Simulation summary

[B3LYP-D4/C-PCM] the intermediate in the aqueous cleavage of the Si-Si bond of Si(SiH3)(PH2)(OH)-SiH3 (a cluster model of silicon with phosphorus) by HF2⁻, 3 further explicit waters, etchant at 1 mol/L, associative path; at this point: adduct: interatomic distance r(Si-Si) for the bond to the departing group = 2.358 angstrom, Si–F distance to the incoming group = 1.818 angstrom, angle of the new bond relative to the bond to the leaving group = 86 degrees
[rev-vdW-DF2] scission of a ring bond in cyclo[CCH(O)CH2CH2CCHCHCH]*, yielding CCHCHCHCCH2CH2CHO*, on Rh(111) (remark: not checked against measurements): reaction energy for separately adsorbed reactants and products = -0.06 eV
[PBEsol ΔSCF on r2SCAN+rVV10 geometries] clean (110) surface of NiAl, surface Ni atom (bonded to 6 Al and 4 Ni, and to Sn of the adsorbate; 0.1 Å below the adsorbate-free surface's top heavy atom) beside intact adsorbed Sn(NMe2)4, surface concentration Γ = 1.08 nm⁻² (remark: its lab check passed, but had no case like this; partly dissociated, with a bond stretched by over 18%): Ni 2p3/2 core-electron binding energy (CEBE) from E_F on a scale anchored to one measured line = 852.94 eV, Ni 2p3/2 CLS relative to the substrate component = 0.07 eV
[ωB97M-V//ωB97X-D3(BJ)] the gas-phase dissociative ionization e⁻ + GeHFCl2 → GeHCl2 + F⁺ + 2 e⁻ (remark: not checked against measurements): thermochemical threshold at 0 K = 22.67 eV
[LAK + Boltzmann transport with a constant mean free path] IrSiTi in Pnma, r²SCAN geometry, b < a < c setting (remark: not checked against measurements): orbital magnetoresistance with the field perpendicular to the current (three-axis average, field × mean free path = 100 T nm) = 1.0 %, orbital magnetoresistance with the field perpendicular to the current (three-axis average, field × mean free path = 1000 T nm) = 38 %, three-axis-averaged longitudinal orbital magnetoresistance at Bλ = 100 T·nm = 0.69 %, three-axis-averaged longitudinal orbital magnetoresistance at Bλ = 1000 T·nm = 20 %
[r2SCAN + Landauer transport] rock-salt ZrN(001) / bcc W(110) junction, lower crystal first, 4:6 ratio of surface cells, max. strain 1.8%, 11° between close-packed directions of adjacent crystals (remark: this method missed its lab check on sharp joins of pure metals; an idealized interface): specific resistance (resistance × area) = 3.17 fΩ m², mean electron reflection probability 1 − ⟨T⟩, incident from the bottom ZrN lead = 77.8 %, electron reflection coefficient R (mean), top W side incidence = 71.1 %, Landauer conductance per unit area = 0.2346 ×10¹⁵ S/m²
[CCSD(T)//ωB97X-D3(BJ)] the gas-phase ligand exchange RuF5 + BH3 → RuHF4 + BH2F (remark: not checked against measurements): reaction enthalpy ΔH_r (298 K) = -247.6 kJ mol⁻¹
[r2SCAN with semicore states] amorphous InGaZnO4 with a low mass density of 5.53 g cm⁻³, Ga atom (bonded to 4 O at 1.82 to 1.85 Å), quenched structure 3, no defects (remark: such values missed their lab check; a learned potential made the glass): C_Q (e²qQ/h) of ⁷¹Ga = 12.4 MHz